Calculated properties

Task: estimate the r²SCAN+rVV10 result for a surface Ti atom (bonded to 5 N and H; 0.1 Å below the adsorbate-free surface's top heavy atom) beside intact adsorbed SiHCl3 on clean TiN(100) (adsorbed at a surface density of 0.86 × 10¹⁴ per cm²) (remark: at best metastable, as a reacted form is lower).
Answer: shortest bond length Ti-N 2.02 Å, longest bond length Ti-N 2.27 Å and bond length Ti-H 2.16 Å